Computed values

- cubic NbFe4Au (F-43m), with the lattice vectors of ZrFe4Au: DFT-HSE06 net spin moment 1.67 μB per atom
- cubic Mn2PtSn (F-43m): DFT-r2SCAN (remark: not the ground state) density 10.58 g/cm3, average nearest-neighbor distance 2.785 Å, unit-cell parameter a 6.432 Å, average distance from the Pt site to its 8 nearest neighbors 2.785 Å
- tetragonal ZrTa2CN2 (I4mm): DFT-PBEsol Debye temperature from elastic constants 549.8 K
- monoclinic Lu2Si2S7 (C2/m): DFT-r2SCAN cell volume per atom 23.6 A^3/atom
- rhombohedral TiNBr (R-3m), with the lattice vectors of ZrNBr: r²SCAN+D3(BJ) frequency of the lowest Γ-point optical mode (negative values denote imaginary frequencies) 81.28 1/cm
- monoclinic Sr5MgO6 (C2/m), (100) biaxial strain, ε = +3%: DFT-r2SCAN frequency of the lowest Γ-point optical mode (negative values denote imaginary frequencies) -133.3 1/cm, one-third of the trace of the high-frequency dielectric tensor 3.533, isotropically averaged refractive index n(λ → ∞) 1.880
- Mg4HgO5 (I4/m): HSE06+BSE refractive index at 589 nm including excitonic effects 2.192
- monoclinic NaScSTe (Cc): PET-MAD-S 1.6+D3(BJ) (machine-learned potential) frequency of the lowest Γ-point optical mode (negative values denote imaginary frequencies) 57.81 1/cm
- rhombohedral In4AlP2As3 (R3m): DFT-HSE06 computed Eg 1.04 eV
- anatase HfO2, -1% strain applied along the [001] axis: DFT-HSE06 computed minimum direct energy gap 6.330 eV; vs observed: unstrained HfO2 (phase not stated): smallest direct gap = 5.9 eV
- rhombohedral ZrTi4VN6 (R3): DFT-r2SCAN ρab (phonon-limited, 300 K) 77.07 uOhm cm, c-axis electron-phonon resistivity at 300 K 27.03 uOhm cm, total EPC strength λ 0.477, electron mean free path (EMFP) at 300 K 4.010 nm
- rhombohedral Co2NiGe2 (R3m), -0.8% strain applied along the [11-20] axis: DFT-PBEsol frequency of the lowest Γ-point optical mode (negative values denote imaginary frequencies) 132.1 1/cm
- tetragonal Pb5SSe3Te (I4mm): DFT-r2SCAN frequency of the lowest Γ-point optical mode (negative values denote imaginary frequencies) -60.94 1/cm
- tetragonal ordered Ga0.2In0.8N (I-4m2): r²SCAN+rVV10 cell volume per atom 14.6 A^3/atom
- orthorhombic Sc2AlN3 (Immm): DFT-PBEsol formation energy -1.76 eV atom⁻¹
- KHS (P21/m): DFT-r2SCAN static k value 5.8
- monoclinic Mg2Sn3PbAs4 (Pm): AM05 (remark: doubtful: it includes the strain energy of another functional's geometry) formation energy -0.21 eV atom⁻¹
- orthorhombic Al3P2As (Imm2): DFT-r2SCAN frequency of the lowest Γ-point optical mode (negative values denote imaginary frequencies) 119.8 1/cm, isotropic average of the lattice thermal conductivity tensor at 300 K 51.72 W m-1 K-1, orientation-averaged phonon thermal conductivity at 300 K for isotopically pure material 51.72 W m-1 K-1
- Ca2Ni3Au (R-3m): DFT-PBEsol formation energy -0.32 eV atom⁻¹
- rhombohedral SnHg2ZnTe4 (R3m): DFT-PBEsol (remark: without LO-TO splitting) ω_max(Γ) 168 1/cm
- rhombohedral Sr2BN2H (R-3m): DFT-PBEsol arithmetic mean of the Voigt and Reuss shear moduli 14.13 GPa, isotropic Young's modulus in the Voigt–Reuss–Hill (VRH) scheme 38.00 GPa, elastic stiffness constant C11 77.47 GPa, elastic stiffness constant C12 43.63 GPa, elastic stiffness constant C13 25.55 GPa
- orthorhombic Hf2SSeTe2 (Imm2): DFT-HSE06 formation energy -1.08 eV atom⁻¹
- stannite Cu2HgSnS4, -1.6% strain applied along the [100] axis: MACE-MPA-0 (machine-learned potential) cell volume per atom 21.9 A^3/atom
- orthorhombic Ti4C3Si (Pmm2): HISS+SOC cell volume per atom 12.1 A^3/atom